Calculated properties

thermal ALD of CuAl2 on Al-terminated θ-CuAl2(001) from [Cu(Me-amd)]2, then Al(CH3)3, then H2, doses: 10 Pa for 2 s then 100 Pa for 10 s then 100 Pa for 10 s, with 5 s purges, Me-amd: N,N'-dimethylacetamidinate / a mean-field microkinetic model on optB88-vdW//rev-vdW-DF2 (worse than guessing on published processes) (remark: this model missed its lab check; growth from the precursor alone may be false; the precursor already loosens a ligand as it lands; the model has no sink for the precursor's carbon, so any that stays limits growth; saturation is unsure, as dense layers rebuild the surface; self-limited growth, off the film's composition, with solid AlN favoured; not yet steady) / net growth per cycle (GPC) of Al at 300 °C: 0.077 atoms/nm² / net growth per cycle (GPC) of Cu at 300 °C: 0.16 atoms/nm²
isolated K⁰–Zn⁰ atom pair, lowest-lying state found, measured from the free-atom dissociation limit / scalar-relativistic ωB97M-V (remark: not checked against measurements) / interatomic potential at 3 Å: 0.175 eV / interatomic potential at 3.25 Å: 0.038 eV
GeS$_{2}$ glass, reaction Ge-S + HF → Ge-F + H-S of one molecule with one Ge-S bond, in the pre-reactive complex for attack at Ge in 4-fold S coordination, at a typical 2.26 Å bond to a leaving S that links 2 Ge at an angle of 82° / r2SCAN+rVV10 (remark: a learned potential made the glass) / Ge···S separation of the attacked centre and the leaving atom: 2.26 Å / Ge(attacked)–F(molecule) distance: 3.08 Å / distance of the transferred hydrogen atom from the molecule's fluorine atom: 0.95 Å / r(leaving S···transferred H): 3.11 Å
a-In-Ga-Zn-O (In:Ga:Zn = 4:1:1) containing an O_i defect, site geometry at q = 0: peroxide, O(1)–In 2.12, 2.29 Å, O(2)–Ga 2.07 Å, O(2)–In 2.17, 2.49 Å / HISS (remark: a learned potential made the glass; not checked against measurements, and a related check on crystals missed; one site in one model; includes a lasting rearrangement of the glass) / transition level (0/2-) below E$_{c}$: 1.39 eV / transition level (0/2-) above E$_{v}$: 1.71 eV
hydroxylated monoclinic HfO2(-111), with 2.3 terminal OH and 2.3 bridging OH per nm², reaction O-H* + SiMe3(NMe2) → O-SiMe3* + HNMe2 (SiMe3(NMe2) = (dimethylamino)trimethylsilane), 1.31 nm² cell / optB88-vdW//r2SCAN+rVV10 (remark: r2SCAN+rVV10 missed its lab check on barriers; the reference surface relaxed to a lower form) / ΔE‡ relative to the separated reactants: -0.43 eV
wurtzite ZnO (P63mc), vacancy of O next to a vacancy of O, charge +1, spin 1/2, about C1 symmetry, nucleus: O with 4 Zn at 1.93 to 2.01 Å, 3.22 Å from the atom with the most spin / r2SCAN on HSE06 geometries (remark: this charge is never the stable one; in a test radical the isotropic part was over 25% off the all-electron value) / ¹⁷O isotropic hyperfine coupling constant: -19.7 MHz / oxygen-17 anisotropic hyperfine constant b, defined by A∥ = a + 2b: -4.48 MHz
hexagonal ScAgGe (P$\bar{6}$2m), structure optimized with r2SCAN / HSE06 + Boltzmann transport with a constant relaxation time (remark: the same calculation in r2SCAN missed its lab check on Hall coefficients for a constant mean free path; the mean Hall coefficient's sign depends on the scattering that is assumed; so anisotropic that a polycrystal's value can lie far from the mean) / ordinary low-field Hall coefficient R$_{H}$ for B ∥ a at 295 K (negative for electrons): -3.49 ×10⁻¹⁰ m³/C / low-field ordinary Hall coefficient R$_{H}$ at 295 K for B ∥ c: 118 ×10⁻¹⁰ m³/C / ordinary ⟨R$_{H}$⟩ (295 K, B → 0, orientation average): 37.0 ×10⁻¹⁰ m³/C
OH-terminated α-cristobalite SiO$_{2}$(101) with 4.9 single Si-OH groups per nm², band of the rock of CH3 bonded to In (mixed with the motion of the slab's own bonds; 4 modes per cell) at the reacting site after the step O-H* + InMe3 → O-InMe2* + CH4, cell covering 1.6 square nanometres / r2SCAN+rVV10 (remark: not checked against measurements; the product may have lower forms; less sure, as it couples to atoms that were held) / surface-normal component of the infrared intensity per cell: 67 km/mol
isolated Mg⁰–Ba⁰ atom pair, lowest-lying state found, measured from the free-atom dissociation limit / scalar-relativistic ωB97M-V (remark: not checked against measurements) / interatomic potential at 0.2 Å: 11532.7 eV / interatomic potential at 0.25 Å: 7123.4 eV / interatomic potential at 0.3 Å: 4743.9 eV / interatomic potential at 0.35 Å: 3275.6 eV / interatomic potential at 0.4 Å: 2306.1 eV / interatomic potential at 0.45 Å: 1670.0 eV
reaction Ni(CH2CHCH2)(Cp)* → Ni(CH2CHCH2)* + (Cp)* on Ni/Si-terminated NiSi(111) precovered with 2.6 Si per nm², 1.16 nm² of surface per periodic cell / r2SCAN+rVV10//rev-vdW-DF2 (remark: the same calculation in rev-vdW-DF2 missed its lab check on clean surfaces' barriers; the clean surface was searched harder than the layer; DFT didn't follow the whole path; the clean surface's value is doubtful; it binds differently on the clean surface) / difference in gas-referenced transition-state energy between the covered and clean surfaces (covered − clean): 0.85 eV
gas-phase dissociative electron attachment e⁻ + InMe2(OCH2CF3) → InMe2⁻ + OCH2CF3 / PBE0-D3(BJ)//ωB97X-D3(BJ) (remark: not checked against measurements) / reaction threshold energy from thermochemistry at 0 K: 2.34 eV
dimerized Si(100)-(2×1) with one terminal Si-F bond per dimer atom, etch step (*Si)2(*SiF)SiF + HF(g) → (*Si)2SiF2 + *SiHF (HF breaking the Si-Si dimer bond; biaxially strained by +2%), computational cell spanning 1.23 nm² in the surface plane / transition-state theory on RPBE//r2SCAN+rVV10 (remark: r2SCAN+rVV10 missed its lab check on barriers) / log10 of the reaction rate per free site in s⁻¹ from the gas phase at 1 Torr and 25 °C: -21.2 / log10 of the reaction rate per free site in s⁻¹ from the gas phase at 1 Torr and 250 °C: -10.7 / log10 of the reaction rate per free site in s⁻¹ from the gas phase at 1 Torr and 600 °C: -5.1